First-principles data

Compound; Case; Theory; Remark; Molecular ΔE_ads (negative for binding) [eV]
amorphous SiO2 with 4.1 OH per nm²; "HfCl4 adsorbed on a full inhibitor layer of tris(dimethylamino)(methyl)silane (bound by SiMe(NMe2)3 + H* → SiC5H15N2* + C2H7N; 1.4 per nm²), 1.45 nm² cell"; rev-vdW-DF2//r2SCAN+rVV10; "not checked against measurements; one patch of a glass that a learned potential made; the slab has a lower form"; -0.62